Simulation summary

Task: estimate the SOGGA result for MnRhTe (space group F-43m, No. 216) (remark: without LO-TO splitting).
Answer: top optical phonon 215 cm⁻¹

Task: estimate the r2SCAN result for CuCPS (space group R3m, No. 160).
Answer: hole mass (harmonic mean over directions) 0.521 m_e